Crystal & Symmetry & Theory & Result & measured \\
\hline
aluminum fluoride & P6322, No. 182 & HSE06 & computed minimum direct energy gap 10.45 eV; D_calc 3.54 g cm⁻³; energy relative to the most stable decomposition products 69 meV per atom & AlF3 (R-3c): band gap 11.0 eV (approximate value); AlF3 (trigonal, R-3c): density 3.1 g/cm³ \\
MoIrSi & Pnma, No. 62 & PBE & bulk elastic modulus 260 GPa & - \\
NiAs-type iron(II) sulfide & P63/mmc, No. 194 & r2SCAN & degree of spin polarisation of a current flowing in the best direction 0.0 %; maximum altermagnetic spin splitting 0.21 eV; mean altermagnetic band splitting 0.054 eV; E(lowest non-altermagnetic order) − E(lowest altermagnetic order) 23.3 meV per magnetic atom & - \\
Ca2PH & Fd-3m, No. 227 & PBE & computed E_gap 0.97 eV & - \\
Mn4Rh3Te4 & P-43m & r2SCAN+rVV10 & average volume per atom 20.1 A^3/atom & - \\
ZnSbO2F & P21, No. 4 & HSE06+D3 & computed E_gap 4.04 eV & - \\
LiCoSbO4 & Imma & r2SCAN+U & magnetic moment 0.00 μ_B/atom & - \\
SmCd3 & P63/mmc & r2SCAN & average volume per atom 24.0 A^3/atom & - \\
Sr2Hg2Te3F2 & I-4m2, No. 119 & HSE06 & computed E_gap 1.28 eV & - \\
Li4CuAlSe4 & I-42m & HSE06 & computed E_gap 3.12 eV & - \\
Cu6NbVSe8 & P-42m, No. 111 & r2SCAN & computed E_gap 1.06 eV & - \\
dichlorine tetroxide & P21, No. 4 & r2SCAN+D4 & D_calc 2.16 g cm⁻³; energy relative to the most stable decomposition products 245 meV per atom & - \\
Li5Fe3Ga2O10 & Pm, No. 6 & r2SCAN+U & largest atomic magnetic moment 3.73 μB; spontaneous magnetization 0.00 T; E(lowest non-FM order) − E(FM) -219 meV per magnetic atom & - \\
BaHgIn3 & I4mm, No. 107 & r2SCAN & magnetic moment 0.00 μ_B/atom & - \\
PtPb2 & I4/mmm, No. 139 & PBE & average volume per atom 26.0 A^3/atom & - \\
ThNi4Be5Si4 & I4/mcm, No. 140 & r2SCAN & average volume per atom 11.6 A^3/atom & - \\